Computed values

hydrogenated amorphous SiCN with 39 atomic percent hydrogen (simulated as Si<sub>36</sub>N<sub>22</sub>C<sub>28</sub>H<sub>54</sub>), reaction Si-H + HBr → Si-Br + H2 of one molecule with one Si-H bond, at one 1.49 Å bond picked for a low product, with the attacked Si bonded to 1 H and 3 N, and the leaving H to 1 Si, in the product | r²SCAN+rVV10 (remark: the glass is a bond-switching model) | distance from the attacked Si to the molecule's Br: 2.30 Å